crystal	symmetry	theory	result
Ce1 Pb2 Rb3 S6	C2/m, #12	r2SCAN+rVV10	mean Bader charge on rubidium atoms 0.80 e; mean Bader charge on lead atoms 1.11 e; mean Bader charge on cerium atoms 1.96 e; mean Bader charge on sulfur atoms -1.10 e
Cr1 Mg2 S8 V3	R3̄m, #166	r²SCAN	ΔE_hull 42 meV/atom; energy of cohesion 4.47 eV/atom; volumetric mass density 3.16 g cm⁻³
Bi12 Ir4 Sn1	Im3̄, #204	r2SCAN+rVV10	PDOS(E_F) of iridium 5d orbitals per eV per atom of Ir 0.24; PDOS(E_F) of tin 5s orbitals per eV per atom of Sn 0.045; PDOS(E_F) of tin 5p orbitals per eV per atom of Sn 1.14; PDOS(E_F) of bismuth 6s orbitals per eV per atom of Bi 0.036; PDOS(E_F) of bismuth 6p orbitals per eV per atom of Bi 0.21
HgSnGeO5	C2/c	r²SCAN	hole effective mass at 5° from the a* axis 3.4 m_0; hole effective mass along the b axis 7.8 m_0; hole effective mass at 5° from the c axis 8.3 m_0
Mn4O(PO4)2	P21/c	r2SCAN+U shifted to the HSE06 gap	refractive index n_b at 589 nm 1.77; principal refractive index at 589 nm (axis inclined 20° to c) 1.77; refractive index for 589 nm light polarised at an angle of 33° to the a-axis 1.78
Ni2FeAl	Fm-3m	r²SCAN	electronic density of states at the Fermi level N(E_F) 0.96 per eV per atom
Br6 Li1 Pa1 Rb1	P3̄1c, #163	r2SCAN+rVV10	size of the spin moment per protactinium atom with spin-orbit interaction included 0.90 μ_B; total spin magnetization with SOC 0.94 μB per formula unit
CsRb2K3Cl6	C2/m	r2SCAN+rVV10	Rb NQCC (absolute value) 5.70 MHz; highest NQR transition frequency for Rb 2.89 MHz
Ag1 F8 Hg2 Pd1	P2/m, #10	HSE	calculated minimum direct energy gap 1.92 eV
Au1 In1 Sc2	Fm3̄m, #225	r²SCAN	Im ε_inter at ħω = 3 eV 11; Im ε_inter at ħω = 5 eV 12
Ni1 Zn3	P6₃/mmc, #194	r²SCAN	reflectance (λ = 450 nm) 52 %; reflectance (λ = 550 nm) 35 %; reflectance (λ = 633 nm) 57 %; reflectance (λ = 650 nm) 60 %
Ag2 As2 Na2 Sr1	R3̄m, #166	r²SCAN	average Bader volume of Na 9.8 Å^3; average Bader volume of Sr 19.7 Å^3; average Bader volume of Ag 26.7 Å^3; average Bader volume of As 34.0 Å^3